First-principles data

## La1 O4 Y1(010) slab in Cm, 4.0 Å thick
HISS results
IP: 6.18 eV